Computed values

Q: What does HSE give for HgPb2S5Sn2 [Cm] (under biaxial strain of +1.5% in the (001) plane, other dimensions fixed)?
A: The mean distance to the nearest neighbour is 2.644 Å, the shortest distance from S to its first shell of neighbours is 2.370 Å and the longest distance from S to its first shell of neighbours is 3.252 Å.

Q: What does r²SCAN give for CuGa2Y4Zn [R-3m] (at the lattice parameters of Sc4CuZnGa2)?
A: The mean distance to the nearest neighbour is 2.845 Å and the mean distance from the Y site to its first shell of neighbours is 2.987 Å.

Task: estimate the GGA-PBEsol result for TaHg3 [P-6m2] (on the lattice of TaAu3).
Answer: mean distance to the nearest neighbour 2.861 Å and mean distance from the Hg site to its 12 nearest neighbours 2.899 Å

Task: estimate the HSE result for CdHgMg2Te4 [P3m1] (at the lattice parameters of Mg2HgZnTe4).
Answer: mean distance to the nearest neighbour 2.767 Å and mean distance from the Cd site to its 4 nearest neighbours 2.798 Å

Task: estimate the r²SCAN result for Cu2La3Zn4 [C2/m] (shear strain of +1.2% between the [100] and [010] directions).
Answer: mean distance to the nearest neighbour 2.780 Å, shortest distance from La to its first shell of neighbours 3.130 Å and longest distance from La to its first shell of neighbours 3.720 Å

Task: estimate the HSE result for AsIrTe [Pca21] (-2.25% uniaxial deformation along [010], cell otherwise fixed).
Answer: mean distance to the nearest neighbour 2.501 Å, shortest distance from Te to its first shell of neighbours 2.580 Å and longest distance from Te to its first shell of neighbours 2.625 Å

Task: estimate the r²SCAN result for Ga3NiY4 [Imm2] (at the lattice parameters of Y4PtGa3).
Answer: mean distance to the nearest neighbour 2.800 Å and mean distance from the Ni site to its 9 nearest neighbours 2.928 Å

Task: estimate the r²SCAN result for CoHfNiZr [F-43m] (at the lattice parameters of HfZrRuCo).
Answer: mean distance to the nearest neighbour 2.792 Å and mean distance from the Ni site to its 8 nearest neighbours 2.792 Å

Task: estimate the GGA-PBEsol result for Ba2IrO6Pd [Fm-3m] (at the lattice parameters of Ba2IrNiO6) (remark: doubtful).
Answer: mean distance to the nearest neighbour 2.132 Å and mean distance from the Pd site to its 6 nearest neighbours 2.036 Å

Q: What does GGA-PBEsol give for scheelite AsErO4 (at the lattice parameters of GdAsO4)?
A: The mean distance to the nearest neighbour is 1.824 Å and the mean distance from the Er site to its 8 nearest neighbours is 2.380 Å.

Task: estimate the r²SCAN result for Ta4NbMo5 [P4/mmm] (+1.5% shear strain between [100] and [001]).
Answer: mean distance to the nearest neighbour 2.773 Å, shortest distance from Nb to its first shell of neighbours 2.771 Å and longest distance from Nb to its first shell of neighbours 2.801 Å

Task: estimate the rev-vdW-DF2 result for Br2IV [Ama2] (magnetic moments in a 90° spiral).
Answer: mean distance to the nearest neighbour 2.579 Å

Task: estimate the HSE06+D3 result for Br4C6O6Ru2 [C2/m] (shear strain of +3.6% between the [100] and [010] directions).
Answer: mean distance to the nearest neighbour 1.536 Å, shortest distance from O to its first shell of neighbours 1.136 Å and longest distance from O to its first shell of neighbours 1.138 Å

Q: What does r²SCAN give for AlCoRh [F-43m] (at the lattice parameters of CoCuAl)?
A: The mean distance to the nearest neighbour is 2.372 Å and the mean distance from the Rh site to its 8 nearest neighbours is 2.372 Å.

Q: What does r²SCAN give for BiGa2Mg5 [I4/mmm] (under biaxial strain of +1.6% in the (001) plane, other dimensions fixed)?
A: The mean distance to the nearest neighbour is 3.131 Å, the shortest distance from Mg to its first shell of neighbours is 3.131 Å and the longest distance from Mg to its first shell of neighbours is 3.202 Å.

Task: estimate the GGA-PBEsol result for GdVO4 (gadolinium orthovanadate) [P2/c] (at the lattice parameters of GdTaO4).
Answer: mean distance to the nearest neighbour 1.873 Å and mean distance from the V site to its 6 nearest neighbours 1.976 Å